DFT results

Al1 Cs1 H2 [Cmcm] by HSE06 → calculated E_g (direct) 1.401 eV, hole eff. mass (directional harmonic avg.) 0.339 m0
CdZn2S3 [R3m], (11-20) surface, 7.8 Å film by vdW-DF2 → calculated E_g (direct) 2.012 eV
Mg1 Pb1 Se3 Sn1 [P3m1] by HISS → calculated E_g (direct) 0.832 eV
Cu1 La1 O3(010) [Pbcm], 12.6 Å thick by r2SCAN → calculated E_g (direct) 1.127 eV
K2ZrF6 [C2/c], (010) surface, 11.4 Å film by HISS → calculated E_g (direct) 8.966 eV
MgSnO2 [Pmm2] by HISS → calculated E_g (direct) 2.946 eV
Si (elemental silicon) [P2₁/m], (010) surface, d_slab = 5.8 Å, hydrogen termination by N12-SX → calculated E_g (direct) 3.223 eV [measured: bulk Si (Fd-3m): smallest direct gap = 3.37 eV (298 K)]
Cl1 O3 Tl1(11-20) [R3m], 11.9 Å thick by GAM → calculated E_g (direct) 4.433 eV
W2MoS4Te2 [Cm], sheet, 1 layer by HSE06+D3 → calculated E_g (direct) 2.089 eV
Al1 In1 O3 [R3c] by GW (G0W0@r2SCAN) → calculated E_g (direct) 4.468 eV
Pt1 Se1 Sn1(100) [Pca2₁], 12.5 Å thick by r2SCAN (remark: doubtful: the gap is so narrow that the bands may be crossed or inverted) → calculated E_g (direct) 0.091 eV
Ba5 P4(001) [Cmce], 8.3 Å thick by HSE12s → calculated E_g (direct) 1.321 eV